C$_{20}$H$_{20}$N$_{6}$O$_{8}$Zn (P$\bar{1}$) by r2SCAN+rVV10 => V$_{zz}$(Zn) -3.61 ×10²¹ V/m², EFG asymmetry (Zn) 0.87, Zn NQCC (absolute value) 10.7 MHz, highest zero-field quadrupole resonance frequency of the Zn nuclei 2.88 MHz
Ca3CrN3 (P63/m) by r²SCAN => Ca 3d PDOS at E$_{F}$ (states/eV/Ca atom) 0.22, Cr 3d PDOS at E$_{F}$ (states/eV/Cr atom) 0.77, N 2p PDOS at E$_{F}$ (states/eV/N atom) 0.090
BaMg2Ag3 (Cmcm) by r²SCAN => C11 61.8 GPa, C12 31.8 GPa, C13 26.9 GPa, C22 50.8 GPa, C23 31.6 GPa, C33 62.1 GPa
(O$_{2}$)Zn$_{2}$F$_{6}$ (P2/c) by HSE06 => calculated band gap 0.47 eV
Er$_{5}$Sb$_{3}$ (Pnma) by r2SCAN+rVV10 => closest Er–Sb contact distance 2.95 Å
Ti6PdAu (Pm-3) by r²SCAN => C11 247 GPa, C12 89.2 GPa, C44 54.3 GPa
BaAu$_{2}$GaSn (I$\bar{4}$m2) by r²SCAN => intensity reflection coefficient at 450 nm 56 %, intensity reflection coefficient at 550 nm 62 %, intensity reflection coefficient at 633 nm 63 %, intensity reflection coefficient at 650 nm 64 %
YbThSi$_{2}$O$_{7}$ (C2) by r2SCAN shifted to the HSE06 gap => n$_{∞}$ 1.90, high-frequency dielectric constant ε$_{∞}$ 3.62, n(589 nm) 2.11, birefringence Δn at long wavelengths 0.138, birefringence value (Δn) at λ = 589 nm 0.231, optical absorption edge at 1 μm⁻¹ (direct transitions only) 1.91 eV
Rb$_{3}$NaMn$_{2}$Cl$_{8}$ (P$\bar{3}$m1) by r2SCAN+U+rVV10 => n-type DOS effective mass 0.56 m_e, CB effective density of states at 300 K 1.1e+19 per cm³, gap to the next-higher conduction band in the same spin channel 0.33 eV, effective mass (holes) 4.1 m_e, hole DOS mass m$_{dh}$ 7.4 m_e, valence-band effective DOS at 300 K 5.1e+20 per cm³
Pt$_{7}$Au (Fm$\bar{3}$m) by r²SCAN => density of states at the Fermi energy including spin-orbit interaction 1.19 per eV per atom
TiAu$_{3}$Zn$_{5}$ (P6$_{3}$/mcm) by r²SCAN => abs(m$_{spin}$) on Ti (SOC) 0.60 μB
Ta2Nb5Ir (I4/mmm) by r²SCAN (remark: metallic, and in good metals electrons carry most of the heat) => B/G 2.64, longitudinal sound velocity 5.09 km/s, transverse speed of sound 2.55 km/s, Debye velocity 2.86 km/s, Θ$_{D}$ 329 K, κ$_{min}$ 0.85 W m⁻¹ K⁻¹
YTaO$_{4}$ (P2$_{1}$/c) by r2SCAN shifted to the HSE06 gap => n (λ = 589 nm, E at 34° to c) 2.08, real part of the refractive index for E ∥ b at 589 nm 2.12, index of refraction at 589 nm along a principal axis tilted 42° from a 2.14
LaMn$_{3}$Ti$_{4}$O$_{12}$ (Im$\bar{3}$) by r2SCAN+U (remark: metallic, and in good metals electrons carry most of the heat) => B/G 2.02, longitudinal sound velocity 8.13 km/s, transverse speed of sound 4.44 km/s, Debye velocity 4.95 km/s, Θ$_{D}$ 664 K, κ$_{min}$ 1.9 W m⁻¹ K⁻¹
ScMgCu4Ga2 (P4/mmm) by r²SCAN => cell volume per atom 14.1 Å³ per atom
MgTaCoIr (F$\bar{4}$3m) by r²SCAN => CIELAB lightness L* 75, CIELAB a* (+ red, − green) 0.00, b* (CIELAB color) -3, CIELAB chroma C* 3